r2SCAN + spin-orbit coupling gives electron transport in scheelite-type RbReO4 a 900 K Seebeck coefficient when doped to 1e+18 carriers per cubic centimeter of -810 μV/K, a 900 K Seebeck coefficient when doped to 1e+19 carriers per cubic centimeter of -612 μV/K, a 900 K Seebeck coefficient when doped to 1e+20 carriers per cubic centimeter of -414 μV/K and a 900 K Seebeck coefficient when doped to 1e+21 carriers per cubic centimeter of -222 μV/K.
HSE06 + spin-orbit coupling predicts that positive charge carriers (holes) in SrZrO3 (Imma) has a 900 K Seebeck coefficient when doped to 1e+18 carriers per cubic centimeter of 863 μV/K, a 900 K Seebeck coefficient when doped to 1e+19 carriers per cubic centimeter of 665 μV/K, a 900 K Seebeck coefficient when doped to 1e+20 carriers per cubic centimeter of 467 μV/K and a 900 K Seebeck coefficient when doped to 1e+21 carriers per cubic centimeter of 272 μV/K.
r2SCAN + spin-orbit coupling gives electrons in Li4SnS4 (Pnma) a 900 K Seebeck coefficient when doped to 1e+18 carriers per cubic centimeter of -719 μV/K, a 900 K Seebeck coefficient when doped to 1e+19 carriers per cubic centimeter of -521 μV/K, a 900 K Seebeck coefficient when doped to 1e+20 carriers per cubic centimeter of -322 μV/K and a 900 K Seebeck coefficient when doped to 1e+21 carriers per cubic centimeter of -118 μV/K.
HSE06 + spin-orbit coupling gives positive charge carriers (holes) in KZn(CO3)F (P-6c2) a 900 K Seebeck coefficient when doped to 1e+18 carriers per cubic centimeter of 867 μV/K, a 900 K Seebeck coefficient when doped to 1e+19 carriers per cubic centimeter of 669 μV/K, a 900 K Seebeck coefficient when doped to 1e+20 carriers per cubic centimeter of 470 μV/K and a 900 K Seebeck coefficient when doped to 1e+21 carriers per cubic centimeter of 272 μV/K.